Simulation summary

CrMg2SrH8 (P-3m1) was studied in DFT-r2SCAN, where its volume-normalized absorption cross section of a small nanosphere in water (400–700 nm) equals 3.0 μm²/μm³ and its volume-normalized absorption cross section of a small nanosphere in water (700–1350 nm) equals 7.8 μm²/μm³.
Within DFT-r2SCAN, CuSrGe2 (Cmcm) is found to have a volume-normalized absorption cross section of a small nanosphere in water (400–700 nm) of 20 μm²/μm³ and a volume-normalized absorption cross section of a small nanosphere in water (700–1350 nm) of 7.8 μm²/μm³.
Within DFT-r2SCAN, Ga7Ag3Mg (P3m1) is found to have a volume-normalized absorption cross section of a small nanosphere in water (400–700 nm) of 5.9 μm²/μm³ and a volume-normalized absorption cross section of a small nanosphere in water (700–1350 nm) of 1.7 μm²/μm³.
Within r2SCAN+rVV10, SrAg2Sb2 (I4/mmm) is found to have a volume-normalized absorption cross section of a small nanosphere in water (400–700 nm) of 11 μm²/μm³ and a volume-normalized absorption cross section of a small nanosphere in water (700–1350 nm) of 7.7 μm²/μm³.
Ga3Pt4La2Ge (P-4m2) was studied in DFT-r2SCAN, where its volume-normalized absorption cross section of a small nanosphere in water (400–700 nm) equals 23 μm²/μm³ and its volume-normalized absorption cross section of a small nanosphere in water (700–1350 nm) equals 5.2 μm²/μm³.
Within DFT-r2SCAN, SnPt2SrSb (P4/nmm) is found to have a volume-normalized absorption cross section of a small nanosphere in water (400–700 nm) of 27 μm²/μm³ and a volume-normalized absorption cross section of a small nanosphere in water (700–1350 nm) of 7.3 μm²/μm³.
Within DFT-r2SCAN, BaBiO3 (C2/m) is found to have a volume-normalized absorption cross section of a small nanosphere in water (400–700 nm) of 13 μm²/μm³ and a volume-normalized absorption cross section of a small nanosphere in water (700–1350 nm) of 12 μm²/μm³.
Within DFT-r2SCAN, Al5Ag2Ba (Immm) is found to have a volume-normalized absorption cross section of a small nanosphere in water (400–700 nm) of 11 μm²/μm³ and a volume-normalized absorption cross section of a small nanosphere in water (700–1350 nm) of 4.7 μm²/μm³.